Crystal & System & Functional & Ge–Ge(leaving group) Wiberg bond index & Partial charge on the central Ge from IAO population analysis [e] & IAO charge q(Ge) of the leaving atom [e] \\
\hline
intermediate in the aqueous oxidation of the Ge-Ge bond of GeH2(OH)-GeH3 (a cluster model of germanium) by H2O2 with HF & 3 further explicit waters, etchant at 1 mol/L, its parts already together, multistep oxidation; at this point: adduct & ωB97M-V/SMD//B3LYP-D4 & 0.97 & 0.64 & 0.27 \\
second transition state in the aqueous cleavage of the Ge-Ge bond of Ge(OH)3-GeH3 (a cluster model of germanium) by F⁻ with NH4⁺ & 3 further explicit waters, etchant at 1 mol/L, its parts already together, associative path; at this point: Ge-Ge breaks & ωB97M-V/SMD//B3LYP-D4 & 0.07 & 1.81 & -0.38 \\